{"compound": "ZrCu4S4", "space_group": "I-42m, no. 121", "system": "+0.8% biaxial strain in the (110) plane", "method": "r2SCAN meta-GGA", "strain normal to the (110) plane [%]": -0.603}
{"compound": "Sc3ZnAl2", "space_group": "P4/mmm", "system": "+1.5% biaxial strain in the (110) plane", "method": "r2SCAN meta-GGA", "strain normal to the (110) plane [%]": -0.579}
{"compound": "AlGa2N3", "space_group": "I-4m2, no. 119", "system": "-1.5% biaxial strain in the (110) plane", "method": "r2SCAN meta-GGA", "strain normal to the (110) plane [%]": 1.562}
{"compound": "tetragonal GeO2", "system": "+2% biaxial strain in the (110) plane", "method": "r2SCAN meta-GGA", "strain normal to the (110) plane [%]": -0.648}
{"compound": "VSb2", "space_group": "I4/mcm, no. 140", "system": "-3% biaxial strain in the (110) plane", "method": "r2SCAN meta-GGA", "strain normal to the (110) plane [%]": 1.666}
{"compound": "MoSi2-type PdTi2", "system": "-0.75% biaxial strain in the (110) plane", "method": "r2SCAN meta-GGA", "strain normal to the (110) plane [%]": 0.703}
{"compound": "InAgTe2", "space_group": "I-42m, no. 121", "system": "-1% biaxial strain in the (110) plane", "method": "r2SCAN meta-GGA", "strain normal to the (110) plane [%]": 0.160}
{"compound": "rutile VO2", "space_group": "P42/mnm", "system": "+0.75% biaxial strain in the (110) plane", "method": "r2SCAN meta-GGA", "strain normal to the (110) plane [%]": -0.247}
{"compound": "CuNaC2", "space_group": "P4/mmm, no. 123", "system": "+1% biaxial strain in the (110) plane", "method": "r2SCAN meta-GGA", "strain normal to the (110) plane [%]": -0.354}
{"compound": "AuRaSeF", "space_group": "P4/nmm, no. 129", "system": "-1.5% biaxial strain in the (110) plane", "method": "HSE06 hybrid DFT", "strain normal to the (110) plane [%]": 2.017}
{"compound": "TlSe-type GaInTe2", "system": "+2% biaxial strain in the (110) plane", "method": "r2SCAN meta-GGA", "strain normal to the (110) plane [%]": -1.295}
{"compound": "Ir5Ni", "space_group": "P4/mmm", "system": "+1% biaxial strain in the (110) plane", "method": "r2SCAN meta-GGA", "strain normal to the (110) plane [%]": -0.806}
{"compound": "tetragonal SiS2", "space_group": "I-42d", "system": "-0.8% biaxial strain in the (110) plane", "method": "r2SCAN meta-GGA", "strain normal to the (110) plane [%]": 0.719}
{"compound": "B2NP", "space_group": "P-4m2, no. 115", "system": "+1.5% biaxial strain in the (110) plane", "method": "r2SCAN meta-GGA", "strain normal to the (110) plane [%]": -0.634}
{"compound": "Y2NBi", "space_group": "P4/nmm, no. 129", "system": "-1% biaxial strain in the (110) plane", "method": "r2SCAN meta-GGA", "strain normal to the (110) plane [%]": 0.264}
{"compound": "PtLaAs", "space_group": "I4_1md, no. 109", "system": "+3% biaxial strain in the (110) plane", "method": "r2SCAN meta-GGA", "strain normal to the (110) plane [%]": -2.891}
{"compound": "AuPt2Mg3", "space_group": "P4/mmm, no. 123", "system": "+0.75% biaxial strain in the (110) plane", "method": "r2SCAN meta-GGA", "strain normal to the (110) plane [%]": -0.741}
{"compound": "Al5P2As3", "space_group": "I-4m2, no. 119", "system": "-2% biaxial strain in the (110) plane", "method": "r2SCAN meta-GGA", "strain normal to the (110) plane [%]": 1.876}
{"compound": "Y2O2Te", "space_group": "I4/mmm, no. 139", "system": "+0.8% biaxial strain in the (110) plane", "method": "DFT (PBEsol)", "strain normal to the (110) plane [%]": -0.412}
{"compound": "MoSi2-type AlCr2", "system": "-0.8% biaxial strain in the (110) plane", "method": "r2SCAN meta-GGA", "strain normal to the (110) plane [%]": 0.505}
{"compound": "ZnPdLaGe2", "space_group": "I-4m2, no. 119", "system": "+1% biaxial strain in the (110) plane", "method": "r2SCAN meta-GGA", "strain normal to the (110) plane [%]": -0.894}
{"compound": "CdSb2", "space_group": "I4122", "system": "+1.5% biaxial strain in the (110) plane", "method": "r2SCAN meta-GGA", "strain normal to the (110) plane [%]": -0.797}
{"compound": "gamma-CuTi", "system": "-1.5% biaxial strain in the (110) plane", "method": "r2SCAN meta-GGA", "strain normal to the (110) plane [%]": 1.020}
{"compound": "Ir3Mn", "space_group": "P4/mmm, no. 123", "system": "+2.25% biaxial strain in the (110) plane", "method": "DFT (PBEsol)", "remark": "not the ground state", "strain normal to the (110) plane [%]": -1.001}
{"compound": "ZnO", "space_group": "I4cm, no. 108", "system": "-1.5% biaxial strain in the (110) plane", "method": "r2SCAN meta-GGA", "strain normal to the (110) plane [%]": 1.252}
{"compound": "Ir3Fe", "space_group": "P4/mmm, no. 123", "system": "+1.2% biaxial strain in the (110) plane", "method": "DFT (PBEsol)", "strain normal to the (110) plane [%]": -0.601}
{"compound": "chalcopyrite InLiTe2", "space_group": "I-42d, no. 122", "system": "+0.8% biaxial strain in the (110) plane", "method": "r2SCAN meta-GGA", "strain normal to the (110) plane [%]": -0.658}